Calculated properties

theta-Al2O3 (001) slab model (space group C2/m, 6 cation layers, no substrate), indexed on a 11.8 × 2.9 × 5.6 Å cell, 2×1 cell, with 1 × (O added as a peroxide) on each face per 34 Å² cell | r2SCAN+rVV10 (remark: not checked against measurements) | separation of cation layers 1 and 2 (layer 1 outermost, mean of the two faces) 2.646 Å | separation of cation layers 2 and 3 (layer 1 outermost, mean of the two faces) 2.838 Å | separation of cation layers 3 and 4 (layer 1 outermost, mean of the two faces) 2.600 Å